Simulation summary

Zn2Ge3O8 (space group C2/m)
functional: DFT-r2SCAN
ε$_{s}$: 11.1

AgTi (space group Pmma, No. 51)
functional: r2SCAN+rVV10
computed band gap: 0.00 eV